DFT results

According to PBEsol, a thin (100)-oriented layer of Co-Pt-Ni compound CoPt2Ni (about 9 Å thick ({110} on the underlying tetragonal axes), with Sn for the outermost Pt) has a work function of 4.49 eV. According to HSE06, the neutral V_Zn defect (site 1 of 2) in a sheet of zinc indium sulfide (Zn2In2S5) (36-atom cell) (remark: doubtful) has a work function of 6.14 eV. At the PBEsol level, the (010) surface plane of niobium molybdenum silicide (Nb2Mo3Si10) in Fmmm (8.0 Å film) shows a work function of 4.33 eV. At the r2SCAN+D4 level, the (110) surface plane of Sr-Ca compound Sr2Ca in I4/mmm (5.8 Å film) shows a work function of 2.45 eV. According to HSE06, the (10-10) surface plane of yttrium palladium arsenide (Y2PdAs2) in P63mc (14.7 Å film) has a work function of 3.71 eV. At the LDA level, the (100) surface of CaRhSi in P4/nmm (4.1 Å film) shows a work function of 3.56 eV. According to HSE12s+SOC, the (11-20) surface plane of Bi2AsS in R-3m (6.0 Å film) has a work function of 4.49 eV. At the r2SCAN level, a thin (10-10)-oriented layer of Pd-Au-Cu-Sn compound Pd2AuCuSn4 (about 11 Å thick, with Sb for the outermost Sn) shows a work function of 4.73 eV. At the HSE06 level, the (10-10) surface plane of dimagnesium germanide (Mg2Ge) in P-62m (12.3 Å film) shows a work function of 3.59 eV. At the r2SCAN+rVV10 level, the neutral V_Hf defect (10-fold site) in a sheet of hafnium selenide (Hf3Se2) (20-atom cell) shows a work function of 4.31 eV. At the PBEsol level, a thin (111)-oriented layer of Y-Sn compound YSn3 (about 11 Å thick, with Pd for the outermost Sn) shows a work function of 3.17 eV. According to HSE06, the Bi_Te defect in a sheet of TaWS3Te (1 in 6) (remark: doubtful) has a work function of 5.90 eV.